α-quartz SiO2 (space group P3221), Hf_Si-Li_i associate, charge +1, atom: Hf with 4 O at 1.90 to 1.97 Å, part of the defect / r²SCAN ΔSCF (remark: such values missed their lab check, which had only other elements; the frozen core may make Hf's shifts 10 to 20% too large) / Hf 4f binding energy minus that of hafnium substituting for silicon in charge state 0 1.29 eV / initial-state contribution to the Hf 4f core-level shift relative to substitutional Hf on the Si site in charge state 0 1.32 eV / final-state screening term in ΔEB(Hf 4f) relative to Hf_Si(q = 0) -0.03 eV
monoclinic HfO2 (space group P21/c), Si on Hf's site next to interstitial H, net spin 0 μB at charge +1 and 1 μB at charge 0 / HSE06 hybrid DFT (remark: one charge is never the lowest (negative U)) / mass-weighted displacement ΔQ between charge states +1 and 0 5.16 amu^½ Å / maximum ionic displacement between the +1 and 0 charge states 0.60 Å